First-principles data

compound & symmetry & case & method & remark & result \\
\hline
AuCuSe₃Te & #11 & mobile electrons & HSE06 + SOC & - & highest power factor normalised by the relaxation time at 600 K with a Seebeck coefficient of magnitude no less than 100 microvolts per K 9.6 ×10¹⁰ W/(m K² s); highest power factor normalised by the relaxation time at 900 K with a Seebeck coefficient of magnitude no less than 100 microvolts per K 20 ×10¹⁰ W/(m K² s) \\
cubic TiS2 & Fd-3m & holes & HSE06 + SOC & - & peak relaxation-time-normalized power factor at room temperature 7.5 ×10¹⁰ W/(m K² s); peak relaxation-time-normalized power factor at 600 K 27 ×10¹⁰ W/(m K² s); peak relaxation-time-normalized power factor at 900 K 51 ×10¹⁰ W/(m K² s) \\
15R-ZnS & R3m & holes & r²SCAN + SOC & - & peak relaxation-time-normalized power factor at room temperature 9.7 ×10¹⁰ W/(m K² s) \\
Ba3Sr2Si2N6 & C2/c & electrons & HSE06 + SOC & - & peak relaxation-time-normalized power factor at 900 K 12 ×10¹⁰ W/(m K² s) \\
Se₃Ta & #11 & valence-band holes & r²SCAN + SOC & The undoped crystal's own electrons and holes change the coefficient by 10 μV/K or more up to 10²⁰ per cm³ at 300 K, up to 10²¹ at 600 K and up to 10²¹ at 900 K, and the second set's often at heavier doping and lower temperature too. Those values hang on the overlap, and on giving electrons and holes the same relaxation time. r2SCAN can close a real gap. HSE06 gives these bands no gap & peak relaxation-time-normalized power factor at 900 K 6.2 ×10¹⁰ W/(m K² s) \\
Ba₅In₄S₇Te₄ & #44 & mobile electrons & HSE06 + SOC & - & peak relaxation-time-normalized power factor at room temperature 3.2 ×10¹⁰ W/(m K² s); peak relaxation-time-normalized power factor at 600 K 11 ×10¹⁰ W/(m K² s); peak relaxation-time-normalized power factor at 900 K 22 ×10¹⁰ W/(m K² s) \\
antiperovskite CSm₃Tl & - & valence-band holes & HSE06 & - & peak relaxation-time-normalized power factor at room temperature 15 ×10¹⁰ W/(m K² s); peak relaxation-time-normalized power factor at 600 K 50 ×10¹⁰ W/(m K² s); peak relaxation-time-normalized power factor at 900 K 73 ×10¹⁰ W/(m K² s) \\